[r²SCAN] Nb2PdRuSn2 [#122]: electric field gradient Vzz at Nb = -3.33 ×10²¹ V/m², (Vxx − Vyy)/Vzz at the Nb site = 0.79, magnitude of the Nb quadrupole coupling constant = 25.8 MHz, highest ν_NQR(Nb) = 4.08 MHz, electric field gradient Vzz at Ru = 1.26 ×10²¹ V/m², (Vxx − Vyy)/Vzz at the Ru site = 0.00
[r²SCAN] In7La2Mg12 [#147]: electric field gradient Vzz at La = -5.78 ×10²¹ V/m², (Vxx − Vyy)/Vzz at the La site = 0.00, magnitude of the La quadrupole coupling constant = 28.8 MHz, highest ν_NQR(La) = 6.17 MHz
[r²SCAN] TaV2B4 [Immm]: electric field gradient Vzz at Ta = 7.60 ×10²¹ V/m², (Vxx − Vyy)/Vzz at the Ta site = 0.19, magnitude of the Ta quadrupole coupling constant = 583 MHz, highest ν_NQR(Ta) = 124 MHz, electric field gradient Vzz at V = -1.83 ×10²¹ V/m², (Vxx − Vyy)/Vzz at the V site = 0.39
[r²SCAN] C3N2Nb8 [#12]: electric field gradient Vzz at N = -0.42 ×10²¹ V/m², (Vxx − Vyy)/Vzz at the N site = 0.78, magnitude of the N quadrupole coupling constant = 0.210 MHz, highest ν_NQR(N) = 0.198 MHz